Simulation summary

compound  system  method  remark  result
a free-standing (010) film of 6 cation layers cut from monoclinic (P21/c) HfO2  with 1 × (3 O replaced by 2 N) on each face per 26 Å² cell  r²SCAN+rVV10  not checked against measurements  surface energy γ (mean of both faces, relative to the crystal and free NH3 and H2O at 0 K) 5.62 J/m^2; relative energy (references: monoclinic P21/c bulk, free NH₃ and free H₂O, 0 K) 1541.8 meV per cation; energy to replace 3 O of the bare film with 2 N, using NH₃ and producing H₂O (negative if favored) 6.297 eV; size of the vacuum-level shift from one face to the other 0.00 eV; ionisation energy change ΔIE from the bare film (bulk band-edge reference, two-face average) 0.00 eV
isolated slab with 2 metal-atom layers built from bulk ferroelectric Pca21 Hf₀.₅Zr₀.₅O₂ in the (111) orientation  adsorbed OH⁻/H⁺ pairs at 1 per 45 Å² (anion on the positive face, cation on the negative), alternately stacked Hf and Zr planes, polar direction parallel to c  r²SCAN on r²SCAN+rVV10 geometries  not checked against measurements  surface energy γ (mean of both faces, relative to the crystal and free H2O at 0 K) 1.01 J/m^2; ΔE vs. bulk m-phase (P21/c) and free H₂O at 0 K 767.6 meV per cation; energy of the parent bulk crystal relative to the bulk monoclinic (P21/c) phase 54.6 meV per cation; total-energy change per pair of compensating surface charges, relative to the bare film, with H₂O consumed (negative if favored) -1.661 eV
a free-standing (001) film of 3 cation layers cut from polar orthorhombic (Pca21) ZrO2  polar axis c, with 1 × (OH⁻ added on the positive face and H⁺ added on the negative face) per 27 Å² cell  PBEsol on r²SCAN+rVV10 geometries  not checked against measurements  surface energy γ (mean of both faces, relative to the crystal and free H2O at 0 K) 1.14 J/m^2; ΔE vs. bulk m-phase (P21/c) and free H₂O at 0 K 685.2 meV per cation; energy of the parent bulk crystal relative to the bulk monoclinic (P21/c) phase 52.3 meV per cation